First-principles data

At the r2SCAN+rVV10 level, Cs₂NpBr₂Cl₄ (I4/mmm) shows an electron band mass of 6.80 m_0.
According to r2SCAN+rVV10, C13H13NOS (P21) has an electron band mass of 14.00 m_0.
According to r²SCAN, AuAsP₂O₈ (C2/m) has an electron band mass of 0.84 m_0.
At the r²SCAN level, Li₂SrZrO₄ (I4̄2m) shows an electron band mass of 0.73 m_0.
At the r2SCAN+rVV10 level, C₆H₃N₂SBr (P1̄) shows an electron band mass of 6.60 m_0.
According to r2SCAN+rVV10, RaTe₃ (P4̄2₁m) has an electron band mass of 0.69 m_0.
At the r2SCAN+rVV10 level, C₃H₈MgN₂O₆ (P2₁2₁2₁) shows an electron band mass of 5.90 m_0.
According to r2SCAN+rVV10, SmSI (R3̄m) has an electron band mass of 1.50 m_0.
At the r2SCAN+rVV10 level, ZnScInTe3 (Pnma) shows an electron band mass of 0.60 m_0.
According to r2SCAN+rVV10, C₁₄H₁₁ClN₄O₂S (P1̄) has an electron band mass of 9.10 m_0.
At the r²SCAN level, TlNbB2O6 (Pna21) shows an electron band mass of 1.20 m_0.
At the r²SCAN level, K₃PdH₅ (P4/mbm) shows an electron band mass of 1.10 m_0.
At the r2SCAN+U level, CrSn(BO₃)₂ (P1̄) shows an electron band mass of 0.72 m_0.
At the r²SCAN level, MgNb₂Co₃Bi₃ (Cc) shows an electron band mass of 1.50 m_0.
According to r2SCAN+rVV10, PdN2F2 (C2/m) has an electron band mass of 13.00 m_0.
According to r²SCAN, Mg₂Pt₃O₈ (R3̄m) has an electron band mass of 0.94 m_0.
According to r2SCAN+U+rVV10, MgNiCo₅O₁₂ (P1) has an electron band mass of 13.00 m_0.
According to r2SCAN+rVV10, YIn₂PuSe₄ (P2/m) has an electron band mass of 20.00 m_0.
According to r2SCAN+rVV10, C₁₂H₁₇NO₃ (P1̄) has an electron band mass of 18.00 m_0.
According to r²SCAN, Rb₆Cu₂O₅ (Cm) has an electron band mass of 12.00 m_0.
According to r²SCAN, Ca₂ZrS₄ (Pbam) has an electron band mass of 0.79 m_0.
At the r2SCAN+rVV10 level, SrAl2Cl8 (I41/acd) shows an electron band mass of 0.46 m_0.
According to r²SCAN, Cr2VS4 (C2/m) has an electron band mass of 1.80 m_0.
At the r2SCAN+rVV10 level, PbCdIn2Br6 (P4mm) shows an electron band mass of 0.41 m_0.
At the r2SCAN+rVV10 level, Na3SmEr2Te6 (C2/m) shows an electron band mass of 0.45 m_0.
According to r²SCAN, Ag₃F₄ (I4̄2d) has an electron band mass of 6.30 m_0.
At the r²SCAN level, Bi₂Ge₃O₉ (P6₃/m) shows an electron band mass of 0.79 m_0.
According to r2SCAN+rVV10, Cs₂AgAuBr₂Cl₄ (I4/mmm) has an electron band mass of 0.44 m_0.
According to r²SCAN, Eu₃Sb₅O₁₂ (I4̄3m) has an electron band mass of 23.00 m_0.
At the r2SCAN+rVV10 level, BiAs₃S₆ (P2₁/m) shows an electron band mass of 0.42 m_0.
At the r²SCAN level, Ba₃TeO₄Cl₂ (Amm2) shows an electron band mass of 1.70 m_0.
At the r2SCAN+rVV10 level, Sb₂OSeS (C2/m) shows an electron band mass of 0.36 m_0.